Simulation summary

At the HSEsol level, AlNi₂Si₂ (P-3m1, no. 164) shows an electronic density of states near the Fermi level (within about 0.4 eV) of 0.192 states/eV per atom. At the DFT (PBEsol) level, Mn₂HfAsP (P4/mmm, no. 123) (1:1 superlattice) shows a V/N of 13.6 A^3/atom.